DFT results

LiAl6Si (R-3m) by r2SCAN+rVV10 → shear modulus 33 GPa, Young's modulus 83 GPa
Ru4Os5Ga3Al3Si9 (P-1) by GGA-PBEsol → shear modulus 117 GPa, Young's modulus 295 GPa
IrPTe (Pca21) by r²SCAN → shear modulus 111 GPa, Young's modulus 272 GPa
ZnInNS (P3m1) by r2SCAN+rVV10 → shear modulus 40 GPa, Young's modulus 107 GPa
Sc4Nb5C4N5 (P63mc) by r²SCAN → shear modulus 191 GPa, Young's modulus 462 GPa
ZrNi2Al4Si (I4/mmm) by r2SCAN+rVV10 → shear modulus 93 GPa, Young's modulus 228 GPa
Ti3Ni20P6 (R3m) by r²SCAN → shear modulus 75 GPa, Young's modulus 201 GPa
NaSnCl3 (sodium tin trichloride) (R3c) by r2SCAN+rVV10 → shear modulus 4 GPa, Young's modulus 11 GPa